DFT results

## InO (I4/mmm), at 4 GPa
PBEsol results
V/N: 17.3 Å^3/atom

## tetragonal Hf2ZrVN4 (P4mm, #99)
HISS results
remark: not the ground state; doubtful
V/N: 11.3 Å^3/atom

## rhombohedral Ga2Al3PN4 (R3m, #160)
HSE06 results
V/N: 12.4 Å^3/atom

## tetragonal Ca6HfSe7S (I4mm, #107)
PBEsol results
V/N: 25.9 Å^3/atom

## tetragonal ScTi2PdN (I4/mcm, #140)
MS0 results
V/N: 14.6 Å^3/atom

## orthorhombic CoNi2CuAl4 (Pmmm, #47)
r2SCAN+rVV10 results
V/N: 11.8 Å^3/atom

## monoclinic Y2La2ON3 (Pm, #6)
BEEF-vdW results
V/N: 16.4 Å^3/atom

## Rb2TeBr4I2 (C2/m)
PET-OMAD-S+D3(BJ) (machine-learned potential) results
V/N: 34.2 Å^3/atom